* NiRhSc₂ in P4/mmm: r²SCAN+rVV10 atomic volume 16 Å³ per atom
* CaMgIn2 in Fm-3m: DFT (PBEsol) polycrystalline shear modulus in the Voigt-Reuss-Hill approximation 20.80 GPa, Hill-averaged Young's modulus 53.43 GPa, elastic modulus C11 61.18 GPa, elastic modulus C12 31.46 GPa, elastic modulus C44 26.05 GPa, ν_VRH 0.285